Simulation summary

trigonal BaBiRuO6 [P312], for T = 600 K; r2SCAN; 3rd-order/2nd-order force ratio in percent for thermal displacements with classical statistics 22; 100 × τ_4ph⁻¹/τ_total⁻¹ for heat-carrying modes 13; percentage contribution of tunneling to thermal conductivity 13
hexagonal Na6MnSe4 [P63mc], for T = 300 K; r2SCAN+rVV10; 3rd-order/2nd-order force ratio in percent for thermal displacements with classical statistics 26; 100 × τ_4ph⁻¹/τ_total⁻¹ for heat-carrying modes 14; percentage contribution of tunneling to thermal conductivity 24